Simulation summary

| Compound | Space group | Method | E_form [eV/atom] |
|---|---|---|---|
| Rb2VO3 | Cmce | r²SCAN+rVV10 | -2.33 |
| CoTe2O5 | Pbcn | r²SCAN+U | -1.21 |
| Nb10Ge7 | P-31m | DFT-r2SCAN | -0.52 |
| KLiO | Cmce | DFT-r2SCAN | -1.57 |
| Bi2Te2O7 | C2/m | DFT-HSE06 | -1.04 |
| Ca2IrO4 | P-62m | DFT-r2SCAN | -2.24 |
| CsGaP | C2/m | r²SCAN+rVV10 | -0.41 |
| ordered PbZr0.5Ti0.5O3 | I4mm | r²SCANh | -2.62 |